Simulation summary

Within r²SCAN+rVV10, O/Pt(100) (single adatom) is found to have a distance to the nearest Pt atom (at the easiest hop's saddle) of 1.95 Å, a height above the clean surface's outermost atom (at the easiest hop's saddle) of 1.17 Å, a Bader charge (at the easiest hop's saddle) of -0.73 e and a magnitude of its Hirshfeld spin moment (at the easiest hop's saddle) of 0.00 μB.